First-principles data

With HISS, we obtain for monoclinic Si2H2Cl4 (P21/c, #14) a theoretical bandgap of 6.40 eV. With HSE06, we obtain for trigonal Mo2AgLuO8 (P-3m1, #164) (pressurized to 5 GPa) a theoretical bandgap of 4.70 eV. As measured, Mo2AgLuO8 (scheelite-type, I41/a) at ambient pressure has a band gap of 3.08 eV. Calculations on hexagonal PdLaMg (P-62m, #189) with LAK yield a theoretical bandgap of 0.00 eV. Calculations on trigonal HfSc2Sr3O9 (P-3m1, #164) with LAK yield a theoretical bandgap of 0.00 eV. With HSE06, we obtain for monoclinic BiIn2Sb (P21/m, #11) (ε_biax = +0.75% in the (100) plane) a theoretical bandgap of 0.00 eV. Calculations on rhombohedral Zn3HgBe3Se7 (R3m, #160) with HSE06 yield a theoretical bandgap of 1.82 eV. With HSE06, we obtain for orthorhombic CuCoBa2N2 (Pmmm, #47) a theoretical bandgap of 0.00 eV. Calculations on orthorhombic B4NP2As (Pmm2, #25) (pressurized to 3 GPa) with vdW-DF3-opt2 yield a theoretical bandgap of 0.00 eV. With WC, we obtain for B2 InRh a theoretical bandgap of 0.00 eV. Calculations on C10H8N2Se2 (P21/c) (on the lattice of C10H8N2S2) with MS0 yield a theoretical bandgap of 2.64 eV. With r2SCAN+SOC, we obtain for TaCoNiTi (F-43m) a theoretical bandgap of 0.00 eV. Calculations on trigonal ordered Ge0.2Si0.8C (P3m1, #156) (using the SnSi4C5 cell parameters) with GFN1-xTB (tight binding) yield a theoretical bandgap of 2.30 eV. With PBEsol0, we obtain for FeGaI6 (Cm) (at 0.5 GPa) a theoretical bandgap of 2.62 eV. With r2SCAN+rVV10, we obtain for trigonal Hg2RaP2 (P-3m1, #164) a theoretical bandgap of 0.00 eV. With SCAN, we obtain for cubic Al2Ir (Fm-3m, #225) (ε_[111] = +2%, uniaxial) a theoretical bandgap of 0.00 eV. Calculations on rhombohedral Zn6S5Te (R3, #146) with WC yield a theoretical bandgap of 1.81 eV.